Simulation summary

ferroelectric orthorhombic HfO2, Al–vacancy defect pair (Al_Hf–V_O), charge +2, spin 1/2, on the O site with 4 Hf at a mean 2.18 Å, about C1 symmetry, nucleus: Hf with 7 O at 2.01 to 2.32 Å, 2.32 Å from the atom with the most spin by HSE (remark: the electron may be partly the host's own; the isotropic part lacks core polarization) -> principal ¹⁷⁷Hf hyperfine value (smallest in size) -6.49 MHz, principal ¹⁷⁷Hf hyperfine value (middle in size) -7.12 MHz, principal ¹⁷⁷Hf hyperfine value (largest in size) -7.54 MHz